silver titanium chloride Ag2TiCl6 (R-3)
functional: PBEsol+DMFT
largest lasting magnetic moment of any d shell in the paramagnetic regime: 0.000 Bohr magnetons
maximum short-time (τ = 0) d-shell moment: 1.288 Bohr magnetons

lutetium copper silicide LuCu2Si (Cmcm)
functional: DFT (PBEsol)
mean atomic volume: 15.2 Å3/atom

Nb-Al-Mo compound Nb3Al2Mo4 (P-3m1), -4.5% [1-100] uniaxial strain
functional: r2SCAN meta-GGA
density of electronic states g(E) within roughly 0.2 eV on either side of the Fermi level: 0.570 states/eV per atom
energy relative to the unstrained structure: 20.23 meV/atom
tension-positive uniaxial stress: -9.113 GPa

CoPdSi4 (P4/mmm)
functional: DFT-LDA
formation enthalpy: -0.47 eV atom⁻¹

ZrAl3-type Pd3In (I4/mmm), +0.5% (001) biaxial strain
functional: vdW-DF2
remark: doubtful: the average over energy may be far from the value at the Fermi level itself, and can even change the other way
density of electronic states g(E) within roughly 0.2 eV on either side of the Fermi level: 0.352 states/eV per atom

tantalum sulfide TaS2 (R-3m), at 6 GPa
functional: M06-SX
theoretical bandgap: 0.00 eV

Al3N2As (I-4m2)
functional: HSE06 hybrid DFT
mean atomic volume: 13.6 Å3/atom

MnCdGe2As4 (I-4)
functional: PBEsol+DMFT
theoretical bandgap: 0.48 eV

calcium platinum palladium phosphide Ca2Pt2Pd2P3 (I-4m2)
functional: HSE06 hybrid DFT
formation enthalpy: -1.10 eV atom⁻¹

Au-Ag compound AuAg (P21/m)
functional: optB88-vdW
density of electronic states g(E) within roughly 0.2 eV on either side of the Fermi level: 0.255 states/eV per atom
average electron speed at the Fermi level: 11.86 10⁵ m/s

YOI (R-3m), -1.2% biaxial strain in the (0001) plane
functional: rev-vdW-DF2
me*: 1.26 m_e

potassium lead bromide KPbBr3 (R-3c)
functional: HSE06 hybrid DFT
theoretical bandgap: 3.02 eV